Calculations on P63/mmc MoS2(0001) on P3121 B2O3(01-11) with r²SCAN+rVV10 yield a separation work of 0.26 J/m2, a minimum distance across the interface d_min of 2.97 Å and an interface dipole Δ of 0.03 eV.

Calculations on a zircon-type ZrSiO4(110)/cubic CoO(100) junction with r²SCAN+rVV10 yield a separation work of 1.06 J/m2, a minimum distance across the interface d_min of 2.06 Å and an interface dipole Δ of 0.78 eV.